Computed values

compound, space group, system, measured, method, remark, result
Sr4CdCuP2As2, Pm, -, -, DFT (LDA), -, density of states within about 0.2 eV of the Fermi energy 0.424 states/eV per atom
Heusler ScNi2Sn, Fm-3m, -, -, DFT-PBEsol, -, density of states within about 0.2 eV of the Fermi energy 0.635 states/eV per atom; mean magnitude of the group velocity on the Fermi surface 3.766 10⁵ m/s; ħω_p (directional average) 3.937 eV; ρ0λ averaged over transport directions 12.60 10⁻¹⁶ Ω m²
B2 MnPd, Pm-3m, "(001) biaxial strain, ε = -1.2%", "unstrained MnPd (P4/mmm): ordered moment 4.4 μB (for Mn, neutron diffraction)", DFT-PBEsol, not the ground state, "density of states within about 0.2 eV of the Fermi energy 0.560 states/eV per atom; near-EF spin polarization -53.70 %; maximum site-projected spin moment 3.962 Bohr magnetons; average in-plane normal stress (+ tensile, − compressive) 0.646 GPa"
Co5Al4Pb, P4/mmm, -, -, DFT-r2SCAN, -, density of states within about 0.2 eV of the Fermi energy 0.483 states/eV per atom